Calculated properties

Within rev-vdW-DF2, the band of the Mo-O stretch of OH bonded to Mo (mixed with the motion of the slab's own bonds; one mode per cell) at the reacting site after the step O-MoCl3(OH)* + H2O → O-MoCl2(OH)2* + HCl (earlier: MoCl5 binds at O-H and loses Cl as HCl, then H2O replaces the grafted group's Cl with OH, releasing HCl) on hydroxylated (101) face of α-cristobalite SiO2 with 4.9 OH nm⁻² present as single silanols (lateral cell size 1.6 nm²) (remark: the product may have lower forms) is found to have a mean bond distance of the stretching bonds of 1.890 Å.